Simulation summary

In the lab, Mg (hcp, P63/mmc) shows a work function of 3.66 eV. With r2SCAN, we obtain for the (100) surface of Mg (Fm-3m) a work function of 3.68 eV.

With PBEsol, we obtain for a (10-10)-oriented surface of CoSn (#191) (ISPIN = 1) a work function of 4.36 eV.

Calculations on the (112) surface of Ag4In3 (I4/mmm) with r2SCAN yield a work function of 4.27 eV.

Calculations on a (100)-oriented surface of NaCl-type samarium bismuthide with r²SCAN+rVV10 yield a work function of 4.01 eV.

With r2SCAN, we obtain for a (01-15)-oriented surface of Zr2Nb3Re (#166) a work function of 3.69 eV.

With r²SCAN+rVV10, we obtain for a (10-11)-oriented surface of Ba3Sn2 (#148) a work function of 2.68 eV.

Calculations on a (11-24)-oriented surface of WCo3 (#187) with r2SCAN yield a work function of 4.48 eV.

With PBEsol, we obtain for a (10-10)-oriented surface of Ho5Tl4 (#193) a work function of 3.95 eV.